DFT results

HfZrO4 (Pc, no. 7), N dopant on an O site (N(O)), on the O site with 2 Hf + 2 Zr neighbours at a mean 2.19 Å, net spin 1 μB at charge +4 and 0 μB at charge +3 | DFT (r2SCAN) (remark: it has rearranged away from the named sites; one charge is never the lowest (negative U); the host also self-traps holes; from an extrapolated curve; such barriers missed their lab check, and real ones can be far lower) | E_b (Marcus), hole capture, q = +3: 0.15 eV
4H-SiC (P63mc), Be on Si's site next to Cl on C's site, on the hexagonal site of C and the quasi-cubic site of Si, net spin 0 μB at charge +1 and 1 μB at charge 0, in a metastable form at charge +1 | HISS (remark: such barriers missed their lab check, and real ones can be far lower) | E_b (Marcus), hole capture, q = 0: 1.82 eV